Computed values

crystal, case, theory, remark, harmonic frequency [cm^-1]
α-cristobalite SiO2(101) with 4.9 single silanols per nm², "band of the O-H stretch of OH bonded to Si (the higher in wavenumber of 2 such; one mode per cell) at the reacting site after the step Y-O-H* + HfCl4 → Y-O-HfCl3* + HCl (earlier: YCp3 binds at O-H and loses Cp as CpH, then H2O replaces the grafted group's Cp with OH, releasing CpH (twice)), 1.6 nm² cell", DFT-PBEsol, "such values missed their lab check in r2SCAN+rVV10; another conformer than in r2SCAN+rVV10; one OH had gained or lost an atom beforehand, which the equation doesn't show; the product may have lower forms", 3749